DFT results

Task: estimate the r2SCAN+rVV10 result for a top Al atom (originally bonded to 3 O) carrying 3 CH3COO (the surface has 3 H on its O atoms) on bare amorphous Al2O3 (1.11 nm² cell) (remark: one patch of a glass that a learned potential made).
Answer: QTAIM charge of the Al atom 2.61 e, sum of the Bader charges of the ligands -2.62 e, Al atom outward displacement 0.82 Å, shortest aluminum–surface bond length 1.84 Å and CN of Al to the surface (remaining bonds, excluding ligands) 3

Task: estimate the r2SCAN+rVV10 result for a top Al atom (originally bonded to 5 F) carrying 2 H (the surface has 2 F fewer) on 5-coordinate surface site on α-AlF3(01-12) (simulation cell with a 1.92 nm² cross-section parallel to the surface).
Answer: QTAIM charge of the Al atom 2.56 e, sum of the Bader charges of the ligands -1.55 e, Al atom outward displacement -0.15 Å, shortest aluminum–surface bond length 1.77 Å and CN of Al to the surface (remaining bonds, excluding ligands) 3

Task: estimate the GGA-PBEsol result for Al_Ti in the TiN(001)/m-HfO2(010)/TiN(001) stack (topmost electrode plane facing the oxide at interface 1, 5 N + 1 O ligands, Ns = 9.4×10¹³ cm⁻²) (remark: one site in one model).
Answer: aluminum Bader charge 2.48 e